Simulation summary

crystal & symmetry & theory & energy of formation [eV/atom] \\
\hline
cubic Al$_{2}$W$_{3}$C & P4$_{1}$32 & r2SCAN meta-GGA & 0.0 \\